crystal; space group; case; method; remark; result
ordered Hf0.25Zr0.75N; #44; -; PBEsol; -; "density of states N(E) averaged over approximately E_F ± 0.4 eV 0.258 states/eV per atom; Voigt–Reuss–Hill shear modulus 163.1 GPa; isotropic Young's modulus in the Voigt–Reuss–Hill (VRH) scheme 406.8 GPa; ν_VRH 0.247"
GeAs; I4mm; -; PBE; -; density of states N(E) averaged over approximately E_F ± 0.4 eV 0.316 states/eV per atom
Be2Li; Fd-3m; neutral Li vacancy, 48-atom cell; PBE; -; density of states N(E) averaged over approximately E_F ± 0.4 eV 0.272 states/eV per atom
tetragonal tungsten disilicide; -; at a (001) biaxial strain of -1.2%; PBEsol; -; density of states N(E) averaged over approximately E_F ± 0.4 eV 0.135 states/eV per atom
W2GeSi3; P2/m; neutral Si-on-Ge antisite, 24-atom cell; WC; -; density of states N(E) averaged over approximately E_F ± 0.4 eV 0.151 states/eV per atom
SnSiGe2; R3m; -; PBEsol; -; density of states N(E) averaged over approximately E_F ± 0.4 eV 0.090 states/eV per atom
intermetallic Co2NiCu; #25; Pt_Cu center, Pt doping level: 25%; PBEsol; -; "density of states N(E) averaged over approximately E_F ± 0.4 eV 1.066 states/eV per atom; electron spin polarization in an energy window around E_F -68.90 %; total magnetic moment per cell 16.44 μ_B; maximum site-projected spin moment 1.775 μ_B"
ordered Hf0.25Ti0.75N; #65; Zr_Ti center (site 1 of 2), on 1 of 12 sublattice sites; PBEsol; -; density of states N(E) averaged over approximately E_F ± 0.4 eV 0.397 states/eV per atom
palladium niobium selenide PdNb2Se6; -; sheet; PW91; -; density of states N(E) averaged over approximately E_F ± 0.4 eV 0.225 states/eV per atom
ordered Sn0.1Si0.4Ge0.5; #8; -; rev-vdW-DF2; -; density of states N(E) averaged over approximately E_F ± 0.4 eV 0.071 states/eV per atom
WSnTe3Se; #12; -; LDA; -; density of states N(E) averaged over approximately E_F ± 0.4 eV 0.551 states/eV per atom
molybdenum rhenium sulfide Mo3ReS8; #25; I_S center (site 1 of 4), on 1 of 16 sublattice sites; PBE; doubtful; density of states N(E) averaged over approximately E_F ± 0.4 eV 0.194 states/eV per atom
Hf3Ti3C2N4; Cm; neutral Ti vacancy (next to 3 C and 3 N), 36-atom cell; r²SCAN; -; density of states N(E) averaged over approximately E_F ± 0.4 eV 0.242 states/eV per atom
Al2Rh; P4/mmm; neutral Rh vacancy, 24-atom cell; WC; -; density of states N(E) averaged over approximately E_F ± 0.4 eV 0.398 states/eV per atom
tungsten molybdenum chromium nitride W2MoCrN4; #8; -; PBEsol; -; "density of states N(E) averaged over approximately E_F ± 0.4 eV 0.574 states/eV per atom; electron spin polarization in an energy window around E_F 15.24 %; maximum site-projected spin moment 1.043 μ_B"
titanium selenide Ti5Se4; #87; Ti_i^{×} center, 27-site supercell; r²SCAN+rVV10; -; density of states N(E) averaged over approximately E_F ± 0.4 eV 0.687 states/eV per atom